Computed values

tetragonal RuIn3(100)/monoclinic La2SiO5(100) stack by r2SCAN+rVV10 with HSE06 band edges => valence-band edge of RuIn3 above that of La2SiO5 3.71 eV, conduction-band edge of RuIn3 above that of La2SiO5 -1.98 eV
matlockite-type CaHBr(001)/orthorhombic perovskite YScO3(001) stack by r2SCAN+rVV10 with HSE06 band edges => valence-band edge of CaHBr above that of YScO3 -0.627 eV, conduction-band edge of CaHBr above that of YScO3 -1.78 eV
Imm2 SrSi6N8(100) on Cmcm SnSe(010) by r2SCAN+rVV10 with HSE06 band edges => valence-band edge of SrSi6N8 above that of SnSe -2.67 eV, conduction-band edge of SrSi6N8 above that of SnSe 1.29 eV
tetragonal ZnF2(100)/orthorhombic InI(010) stack by r2SCAN+rVV10 with HSE06 band edges => valence-band edge of ZnF2 above that of InI -5.48 eV, conduction-band edge of ZnF2 above that of InI -0.744 eV
P63/mmc WSe2(0001) on Fd-3m Ge(100), fit 2 by r2SCAN+rVV10 with HSE06 band edges => valence-band edge of WSe2 above that of Ge -0.645 eV, conduction-band edge of WSe2 above that of Ge 0.0997 eV
antiferroelectric PbZrO3(011)/tetragonal Bi2O2Te(112) stack by r2SCAN+rVV10 with HSE06 band edges => valence-band edge of PbZrO3 above that of Bi2O2Te -1.82 eV, conduction-band edge of PbZrO3 above that of Bi2O2Te 1.51 eV
rhombohedral MgPSe3(0001)/tetragonal CuInSe2(101) stack by r2SCAN+rVV10 with HSE06 band edges => valence-band edge of MgPSe3 above that of CuInSe2 -1.09 eV, conduction-band edge of MgPSe3 above that of CuInSe2 1.17 eV
rhombohedral CaCN2(11-20)/cubic CdS(110) stack by r2SCAN+rVV10 with HSE06 band edges => valence-band edge of CaCN2 above that of CdS -0.0331 eV, conduction-band edge of CaCN2 above that of CdS 2.71 eV
orthorhombic Zn2SnO4(001) [spinel (100)]/cotunnite-type BaH2(001) stack by r2SCAN+rVV10 with HSE06 band edges => valence-band edge of Zn2SnO4 above that of BaH2 -0.864 eV, conduction-band edge of Zn2SnO4 above that of BaH2 -1.93 eV
rhombohedral KPrS2(0001)/rhombohedral Al2O3(0001) stack by r2SCAN+rVV10 with HSE06 band edges (remark: 4f levels left out) => valence-band edge of KPrS2 above that of Al2O3 2.71 eV, conduction-band edge of KPrS2 above that of Al2O3 -2.41 eV
hexagonal ZnO(11-20)/orthorhombic BaCO3(101) stack, coincidence cell 2 by r2SCAN+rVV10 with HSE06 band edges => valence-band edge of ZnO above that of BaCO3 0.488 eV, conduction-band edge of ZnO above that of BaCO3 -3.25 eV
P21/c La2SiO5(010) on I4/mmm Ca4P2O(001), fit 2 by r2SCAN+rVV10 with HSE06 band edges => valence-band edge of La2SiO5 above that of Ca4P2O -3.73 eV, conduction-band edge of La2SiO5 above that of Ca4P2O 0.477 eV
F-43m GaSb(110) on F-43m InAs(110), fit 2 by r2SCAN+rVV10 with HSE06 band edges => valence-band edge of GaSb above that of InAs 0.598 eV, conduction-band edge of GaSb above that of InAs 0.922 eV; vs experimental value: the interface of GaSb with InAs: valence band offset 0.52 eV (in size); the interface of InAs with GaSb: conduction band offset 0.88 eV (GaSb's edge is the higher, 300 K)
NaCl-type NdN(100)/cubic Ge(100) stack by r2SCAN+rVV10 with HSE06 band edges (remark: 4f levels left out) => valence-band edge of NdN above that of Ge -0.365 eV, conduction-band edge of NdN above that of Ge -0.541 eV
cubic PbS(100)/sodalite-type Ca4Al6O13(100) stack by r2SCAN+rVV10 with HSE06 band edges => valence-band edge of PbS above that of Ca4Al6O13 2.66 eV, conduction-band edge of PbS above that of Ca4Al6O13 -2.49 eV
cubic BaSe(100)/tetragonal Ga2AsP(100) [zincblende (110)] stack, coincidence cell 3 by r2SCAN+rVV10 with HSE06 band edges => valence-band edge of BaSe above that of Ga2AsP -0.865 eV, conduction-band edge of BaSe above that of Ga2AsP 0.0428 eV